| Crystal | Symmetry | System | Functional | Remark | Result |
|---|---|---|---|---|---|
| hcp Fe | - | (11-20) face, 6.1 Å thick film | GGA-PBE | doubtful | density of states within about 0.2 eV of the Fermi level 2.102 states/eV per atom |
| Ge<sub>6</sub>Si<sub>6</sub>SeN<sub>15</sub> | R3 | - | GGA-PBEsol | - | lattice constant a 9.551 Å; lattice constant c 11.73 Å |